DFT results

* methylated amorphous SiO2 with 2.8 × 10¹⁴ Si-CH3/cm² and 1.4 × 10¹⁴ OH/cm² (SiOCH model), reaction O-[C3H9Si]* + Ru(EtCp)(NC4H4) → O-Ru(NC4H4)* + [C3H9Si]EtCp (Ru(EtCp)(NC4H4) = (ethylcyclopentadienyl)(pyrrolyl)ruthenium) at a full inhibitor layer of (dimethylamino)trimethylsilane (bound by SiMe3(NMe2) + H* → SiC3H9* + C2H7N; 0.7 per nm²), cell footprint 1.45 nm², gas pressure set to 10 Pa: transition-state theory on rev-vdW-DF2//r2SCAN+rVV10 (remark: not checked against measurements; a higher saddle may lie on the way; from a constrained structure, not a true saddle; one patch of a glass that a learned potential made; the slab may have a lower form; with estimated vibrations) log10 of net reaction events per site per second at 150 °C, disregarding competing reactions -49.0, log10 of net reaction events per site per second at 250 °C, disregarding competing reactions -40.0, log10 of net reaction events per site per second at 350 °C, disregarding competing reactions -33.9
* clean Mo(110) surface, reaction MoCl5 → MoCl4* + Cl* at a full inhibitor layer of butanal (bound by butanal → C4H7O* + ½ H2; 5.9 per nm²), cell footprint 1.54 nm², gas pressure set to 10 Pa: transition-state theory on r2SCAN+rVV10 (remark: not checked against measurements; each molecule is taken to wait as the bound ion; from a constrained structure, not a true saddle; other bonds change too; the adsorbed precursor is ionized, so this holds only at about one per cell; the inhibitors move aside, over an unknown barrier; the product can fall back, so it assumes a further step that takes 1 s; the rate leaves out the wait in a deeper state, so may be far too fast; the top may be a constrained point on the way into the layer; with estimated vibrations) log10 of net reaction events per site per second at 250 °C, disregarding competing reactions -1.7, log10 of net reaction events per site per second at 400 °C, disregarding competing reactions -2.8, log10 of net reaction events per site per second at 550 °C, disregarding competing reactions -4.8
* clean W(110) surface, reaction Mo(CO)6 → Mo(CO)5* + CO* at a full inhibitor layer of butylphosphonic acid (bound by BuPO3H2 → PC4H10O3* + ½ H2; 5.4 per nm²), cell footprint 1.48 nm², gas pressure set to 10 Pa: transition-state theory on rev-vdW-DF2//r2SCAN+rVV10 (remark: not checked against measurements; a structure isn't fully relaxed; an inhibitor lifts off the surface, over an unknown barrier; from a constrained structure, not a true saddle; includes a rearrangement of the surface; the final products' energy is unknown; the inhibitors move aside, over an unknown barrier; with estimated vibrations) log10 of net reaction events per site per second at 150 °C, disregarding competing reactions -61.2, log10 of net reaction events per site per second at 250 °C, disregarding competing reactions -50.0, log10 of net reaction events per site per second at 350 °C, disregarding competing reactions -42.3
* bare TiN(100), reaction Hf(NMe2)4 → C8H23HfN4* + H* (by C-H scission, on the surface's metal atoms; Hf(NMe2)4 = tetrakis(dimethylamido)hafnium) at a full inhibitor layer of butylphosphonic acid (bound by BuPO3H2 → PC4H10O3* + ½ H2; 5.6 per nm²), less one molecule per cell,, 1.78 nm² cell, gas at 10 Pa: transition-state theory on optB88-vdW//r2SCAN+rVV10 (remark: not checked against measurements; from a constrained structure, not a true saddle; the final products' energy is unknown; with estimated vibrations) log10 of net reaction events per site per second at 150 °C, disregarding competing reactions -42.2, log10 of net reaction events per site per second at 250 °C, disregarding competing reactions -35.6, log10 of net reaction events per site per second at 350 °C, disregarding competing reactions -31.0
* clean Cu(111) surface, reaction HfCp(NMe2)3 → C11H22HfN3* + H* (by C-H scission; HfCp(NMe2)3 = (cyclopentadienyl)tris(dimethylamido)hafnium) at a full inhibitor layer of HCOOH (bound by HCOOH → CHO2* + ½ H2; 6.7 per nm²), less one molecule per cell,, cell footprint 1.48 nm², gas pressure set to 10 Pa: transition-state theory on r2SCAN+rVV10 (remark: not checked against measurements; assumes that the H is carried off; with estimated vibrations) log10 of net reaction events per site per second at 150 °C, disregarding competing reactions 4.1, log10 of net reaction events per site per second at 250 °C, disregarding competing reactions 3.7, log10 of net reaction events per site per second at 350 °C, disregarding competing reactions 2.9
* a-Si3N4 with 4.3 NH2/nm² and 4.3 NH/nm², reaction AcOH → OAc* + H* (by O-H scission, opening one of the surface's Si-N bonds; AcOH = acetic acid), cell footprint 1.16 nm², gas pressure set to 10 Pa: transition-state theory on HSE06-D3(BJ)//r2SCAN+rVV10 (remark: r2SCAN+rVV10 missed its lab check on sticking probabilities; its edge-sharing tetrahedra may be unusually reactive; one patch of a glass that a learned potential made; the product can fall back, so it assumes a further step that takes 1 s; the slab has a lower form; with estimated vibrations) log10 of net reaction events per site per second at 150 °C, disregarding competing reactions -0.4, log10 of net reaction events per site per second at 250 °C, disregarding competing reactions -3.0, log10 of net reaction events per site per second at 350 °C, disregarding competing reactions -4.8, log10 of net reaction events per site per second at 450 °C, disregarding competing reactions -6.0
* amorphous WO3 with 4.1 OH per nm² (a model of tungsten's native oxide), reaction O-[C5H13O2Si]* + Ru(EtCp)2 → O-Ru(EtCp)* + [C5H13O2Si]EtCp (Ru(EtCp)2 = bis(ethylcyclopentadienyl)ruthenium) at a full inhibitor layer of trimethoxy(propyl)silane (bound by Si(nPr)(OMe)3 + H* → SiC5H13O2* + CH4O; 2.0 per nm²), 1.46 nm² cell, gas at 10 Pa: transition-state theory on HSE06-D3(BJ)//r2SCAN+rVV10 (remark: not checked against measurements; a structure isn't fully relaxed; from a constrained structure, not a true saddle; one patch of a glass that a learned potential made; the final products' energy is unknown; with estimated vibrations) log10 of net reaction events per site per second at 150 °C, disregarding competing reactions -63.6, log10 of net reaction events per site per second at 250 °C, disregarding competing reactions -51.7, log10 of net reaction events per site per second at 350 °C, disregarding competing reactions -43.6
* amorphous Al2O3 with 7.2 OH/nm², reaction O-H* + MoCl5 → O-MoCl4* + HCl at a full inhibitor layer of 1-octanethiol (bound by OctSH + OH* → C8H17S* + H2O; 4.5 per nm²), cell footprint 1.11 nm², gas pressure set to 10 Pa: transition-state theory on r2SCAN+rVV10 (remark: not checked against measurements; a higher saddle may lie on the way; from a constrained structure, not a true saddle; one patch of a glass that a learned potential made; the separated products may be too high; the slab has a lower form; with estimated vibrations) log10 of net reaction events per site per second at 250 °C, disregarding competing reactions -23.1, log10 of net reaction events per site per second at 400 °C, disregarding competing reactions -18.5, log10 of net reaction events per site per second at 550 °C, disregarding competing reactions -15.5
* amorphous Ta2O5 with 4.7 OH per nm², reaction MoCl5 → MoCl4* + Cl* at a full inhibitor layer of butylphosphonic acid (bound by BuPO3H2 + OH* → PC4H10O3* + H2O; 4.7 per nm²), 1.27 nm² cell, gas at 10 Pa: transition-state theory on HSE06-D3(BJ)//r2SCAN+rVV10 (remark: not checked against measurements; from a constrained structure, not a true saddle; one patch of a glass that a learned potential made; the final products' energy is unknown; the slab has a lower form; with estimated vibrations) log10 of net reaction events per site per second at 250 °C, disregarding competing reactions -45.1, log10 of net reaction events per site per second at 400 °C, disregarding competing reactions -35.1, log10 of net reaction events per site per second at 550 °C, disregarding competing reactions -28.6
* amorphous HfO2 with 6.7 OH per nm², reaction SiMe(NMe2)3 → SiMe(NMe2)2* + NMe2* (SiMe(NMe2)3 = tris(dimethylamino)(methyl)silane), 1.19 nm² cell, gas at 10 Pa: transition-state theory on ωB97M-V//r2SCAN+rVV10 (remark: r2SCAN+rVV10 missed its lab check on sticking probabilities; one patch of a glass that a learned potential made; other bonds change too; the product can fall back, so it assumes a further step that takes 1 s; with estimated vibrations) log10 of net reaction events per site per second at 150 °C, disregarding competing reactions -9.1, log10 of net reaction events per site per second at 250 °C, disregarding competing reactions -8.8, log10 of net reaction events per site per second at 350 °C, disregarding competing reactions -10.1, log10 of net reaction events per site per second at 450 °C, disregarding competing reactions -11.1
* AlN(0001) with θ(NH2) = 0.75 and θ(NH3) = 0.25 per top-layer Al atom, reaction N-H* + HfCl4 → N-HfCl3* + HCl, cell footprint 1.00 nm², gas pressure set to 10 Pa: transition-state theory on r2SCAN+rVV10 (remark: this method missed its lab check on sticking probabilities; the polar slab has an unscreened field) log10 of net reaction events per site per second at 150 °C, disregarding competing reactions 3.0, log10 of net reaction events per site per second at 250 °C, disregarding competing reactions 4.0, log10 of net reaction events per site per second at 350 °C, disregarding competing reactions 3.8, log10 of net reaction events per site per second at 450 °C, disregarding competing reactions 3.4
* amorphous TiO2 with 4.1 OH/nm², reaction [C4H9S]* + HfCl4 → Cl* + [C4H9S]HfCl3 at a full inhibitor layer of butanethiol (bound by BuSH + OH* → C4H9S* + H2O; 2.7 per nm²), cell footprint 1.46 nm², gas pressure set to 10 Pa: transition-state theory on r2SCAN+rVV10 (remark: not checked against measurements; in the adsorbed product the ligand only bridges to the surface; no saddle was found; one patch of a glass that a learned potential made; the product can fall back, so it assumes a further step that takes 1 s; the products lie above the transition state; with estimated vibrations) log10 of net reaction events per site per second at 150 °C, disregarding competing reactions -8.0, log10 of net reaction events per site per second at 250 °C, disregarding competing reactions -4.1, log10 of net reaction events per site per second at 350 °C, disregarding competing reactions -0.2
* hydroxylated monoclinic ZrO2(-111), with 4.5 bridging OH per nm², reaction O-H* + Zr(NMe2)4 → O-Zr(NMe2)3* + HNMe2 (Zr(NMe2)4 = tetrakis(dimethylamido)zirconium), 1.33 nm² cell, gas at 10 Pa: transition-state theory on HSE06-D3(BJ)//r2SCAN+rVV10 (remark: r2SCAN+rVV10 missed its lab check on sticking probabilities; a lower path may exist; includes a rearrangement of the surface) log10 of net reaction events per site per second at 150 °C, disregarding competing reactions 4.2, log10 of net reaction events per site per second at 250 °C, disregarding competing reactions 4.1, log10 of net reaction events per site per second at 350 °C, disregarding competing reactions 4.1, log10 of net reaction events per site per second at 450 °C, disregarding competing reactions 4.1
* Si(100)-(2×1), with one Cl on each dimer atom, reaction PCl3 → PCl2* + Cl* (opening one of the surface's Si-Si bonds), 1.18 nm² cell, gas at 10 Pa: transition-state theory on optB88-vdW//r2SCAN+rVV10 (remark: r2SCAN+rVV10 missed its lab check on sticking probabilities; the product can fall back, so it assumes a further step that takes 1 s) log10 of net reaction events per site per second at 150 °C, disregarding competing reactions -25.6, log10 of net reaction events per site per second at 250 °C, disregarding competing reactions -23.2, log10 of net reaction events per site per second at 350 °C, disregarding competing reactions -21.6, log10 of net reaction events per site per second at 450 °C, disregarding competing reactions -20.4
* Cu2O(100) with 5.6 bridging OH per nm² (a model of copper's native oxide), reaction O-H* + MoOCl4 → O-MoOCl3* + HCl, 1.43 nm² cell, gas at 10 Pa: transition-state theory on rev-vdW-DF2//r2SCAN+rVV10 (remark: this method missed its lab check on sticking probabilities; a spin crossing wasn't calculated; an electron probably moves on adsorption; with estimated vibrations) log10 of net reaction events per site per second at 150 °C, disregarding competing reactions 4.2, log10 of net reaction events per site per second at 250 °C, disregarding competing reactions 4.2, log10 of net reaction events per site per second at 350 °C, disregarding competing reactions 4.1, log10 of net reaction events per site per second at 450 °C, disregarding competing reactions 4.1
* bare C54-phase TiSi2(001), reaction BuSH → SBu* + H* (by S-H scission; BuSH = butanethiol), cell footprint 1.57 nm², gas pressure set to 10 Pa: transition-state theory on r2SCAN+rVV10 (remark: this method missed its lab check on sticking probabilities; assumes that the H is carried off; the slab has a lower form) log10 of net reaction events per site per second at 150 °C, disregarding competing reactions 4.4, log10 of net reaction events per site per second at 250 °C, disregarding competing reactions 4.4, log10 of net reaction events per site per second at 350 °C, disregarding competing reactions 4.3, log10 of net reaction events per site per second at 450 °C, disregarding competing reactions 4.3
* clean Ru(0001) surface, reaction [C2H3N3]* + Ru(tmm)(CO)3 → [C2H3N3]Ru(tmm)(CO)2* + CO (Ru(tmm)(CO)3 = tricarbonyl(trimethylenemethane)ruthenium) at a full inhibitor layer of 1,2,4-triazole (bound by triazole → C2H3N3*; 3.8 per nm²), cell footprint 1.57 nm², gas pressure set to 10 Pa: transition-state theory on optB88-vdW//r2SCAN+rVV10 (remark: not checked against measurements; from a constrained structure, not a true saddle; the separated products may be too high; with estimated vibrations) log10 of net reaction events per site per second at 150 °C, disregarding competing reactions -12.0, log10 of net reaction events per site per second at 250 °C, disregarding competing reactions -10.0, log10 of net reaction events per site per second at 350 °C, disregarding competing reactions -8.5